Calculated properties

compound, system, method, remark, result
the reaction Al(C2H5)2(acac)* → Al(C2H5)2* + acac* on Al-terminated θ-CuAl2(001), acac: acetylacetonate, RPBE//rev-vdW-DF2, the surface itself rearranges; DFT didn't follow the whole path, "forward barrier Ea,fwd, referenced to the adsorbed reactant 0.97 eV; TS energy vs. gas-phase reactant 0.78 eV"
amorphous Al2O3 with 7.2 OH per nm², "MoOCl4 adsorbed on a full inhibitor layer of butylphosphonic acid (bound by BuPO3H2 + OH* → PC4H10O3* + H2O; 5.4 per nm²), less one molecule per cell,, 1.11 nm² cell, gas at 10 Pa", transition-state theory on optB88-vdW//r²SCAN+rVV10, not checked against measurements; one patch of a glass that a learned potential made; the reference layer relaxed to a lower form; the slab has a lower form; with estimated vibrations, "log10 of the fractional coverage of physisorbed or chemisorbed intact molecules in equilibrium with the gas at 400 °C, not counting reactions -5.3"
SiO on the Al-terminated (110) surface of Al₃Ti, -, rev-vdW-DF2, "this method missed its lab check; some starts fell apart, so it may be short-lived", "Ead (negative = bound) -2.56 eV; formation energy relative to H₂O(g), SiH₄(g) and H₂(g) -1.25 eV"
dissociative electron capture by gaseous SeOF₄ to give SeF₄⁻ and atomic oxygen, -, PBE0-D3(BJ)//ωB97X-D3(BJ), not checked against measurements, thermochemical threshold at 0 K -0.57 eV
gaseous IrCp(C2H4)(CO), name: carbonyl(cyclopentadienyl)(ethylene)iridium, ωB97M-V without VV10//ωB97X-D3(BJ), not checked against measurements, mean static electronic polarisability 18.7 Å^3
L12 scandium trialuminide, P-for-Sc substitution (P_Sc), r2SCAN meta-GGA, not checked against measurements, "algebraically smallest eigenvalue of Pij, the elastic dipole tensor (positive if the crystal expands) 0.0 eV; middle principal value of the elastic dipole tensor Pij (positive = expands the crystal) 4.0 eV; largest eigenvalue of the defect force-dipole tensor (positive when the defect expands the lattice) 4.0 eV"
AlH₂(N(CH₃)₂) on the Al-terminated Al₃Ta(110) surface, -, rev-vdW-DF2, -, shortest aluminum-aluminum bond from adsorbate to surface 2.63 Å; closest Al(ads)–Ta(surf) contact 2.84 Å; closest N(ads)–Al(surf) contact 2.00 Å; closest H(ads)–Al(surf) contact 1.73 Å; Al–N bond distance in the adsorbate 1.98 Å; C–N bond distance in the adsorbate 1.48 Å
gaseous CoCl2(OH2), name: aquadichlorocobalt, ωB97M-V without VV10//ωB97X-D3(BJ), not checked against measurements, mean static electronic polarisability 9.45 Å^3